{"formula": "TaN", "sg": "P-6m2", "case": "free-standing 0.73 nm diameter [10-10] nanowire, 20 atoms per repeat, as Ta10N10", "xc": "PBEsol on rescaled r2SCAN geometries", "highest atom-resolved magnetic moment [Bohr magnetons]": 0.30, "minimum local magnetic moment (negative if antiparallel to the largest) [Bohr magnetons]": -0.03, "net total of the atom-resolved magnetic moments (20-atom cell) [Bohr magnetons]": 0.95}
{"formula": "hexagonal Os", "sg": "P6_3/mmc, No. 194", "case": "suspended 0.96 nm diameter [2-1-10]-oriented nanowire, periodic cell containing 14 atoms", "xc": "PBEsol on rescaled r2SCAN geometries", "remark": "functionals differ widely on its moments", "highest atom-resolved magnetic moment [Bohr magnetons]": 0.00}